First-principles data

[BEEF-vdW] Co1 Fe2 Ga4 Hf2 Ir4 Ni3 (Fmm2, #42) (remark: doubtful: it includes the strain energy of another functional's geometry): formation energy referenced to the P-4m2 phases of HfFeIr2Co2Ga2 and HfFeIr2Ni2Ga2 = -0.565 meV/atom